LaB$_{6}$ (111) [Pm-3m, No. 221], 4.8 Å film | RPBE+D3 | electron affinity 3.69 eV
Sn2S3Se [Pm], sheet, 1 layer | HSE06@PBE (remark: doubtful) | electron affinity 5.14 eV
SnO2 [P63mc], sheet, 5 layers | LDA (remark: doubtful) | electron affinity 7.41 eV; vs expt.: SnO2 (P42/mnm): electron affinity = 4.8 eV
tetradymite-type Sb$_{2}$SeTe$_{2}$, free-standing 2D crystal, 1 layer | LDA | electron affinity 4.55 eV
zinc blende InP (110) [F-43m, No. 216], 16.8 Å film | PBEsol+D3(BJ) | electron affinity 4.36 eV; vs expt.: electron affinity = 4.38 eV (single crystal, (110) face, photoelectric threshold minus gap)
orthorhombic Ta$_{3}$N$_{5}$ (001), 10.2 Å film | PBEsol | electron affinity 3.61 eV
Hf$_{3}$S$_{4}$Se$_{2}$, neutral antisite S on the Se sublattice (SSe) (site 1 of 2) in a sheet, 27-atom cell | MS2 | electron affinity 5.06 eV
Ga$_{2}$O$_{3}$, thin film exposing the (100) face, about 12 Å thick, with In for the outermost Ga | PBE | electron affinity 4.71 eV
HfTe2, sheet | r2SCAN+rVV10 | electron affinity 4.77 eV
4H-ZnS (11-20), 3.8 Å film | HSE06@PBE | electron affinity 2.96 eV; vs expt.: ZnS (zincblende, F-43m): electron affinity = 3.9 eV
ZrOS [P213], (001) surface, 8.5 Å film | LDA | electron affinity 3.10 eV
ordered AlSe$_{0.5}$S$_{0.5}$, free-standing 2D crystal | LDA | electron affinity 4.05 eV